{"compound": "the reaction CN* → C* + N* on Rh(111) precovered with 6.0 N per nm²", "system": "1.01 nm² cell", "method": "r²SCAN+rVV10//rev-vdW-DF2", "remark": "the same calculation in rev-vdW-DF2 missed its lab check on clean surfaces' barriers; the layer rearranges into a lower form than its reference; the layer has a lower arrangement that the search missed; the slab's lower magnetic state isn't used", "reverse activation barrier from the separately adsorbed products [eV]": 1.78}
{"compound": "β-Si3N4(0001) passivated by 6.0 NH2 and 6.0 NH per nm²", "system": "etch step (*N)2(*NH)Si(NH2) + FNO(g) → (*N)2(*NH)SiF + NH2(NO)(g) (FNO replacing NH2), 1.50 nm² cell", "method": "HSE06-D3(BJ)//r²SCAN+rVV10", "remark": "not checked against measurements", "adsorption energy before reaction (negative if bound) [eV]": -0.18, "reaction energy (from the separated reactants to the separated products) [eV]": -1.65, "reaction energy (from the separated reactants to the adsorbed products, before desorption) [eV]": -2.16, "desorption energy of the gaseous product [eV]": 0.50}